an O vacancy near the interface of amorphous Y2O3 on amorphous SiO2, 1.7 Å into the amorphous Y2O3 from interface 1, at a site bonded to 4 Y; TASK (remark: one site in one model; a metastable level in HSE06; the same calculation in HSE06 missed its lab check); (+1/0) charge transition level above the a-Y₂O₃ VBM: 3.77 eV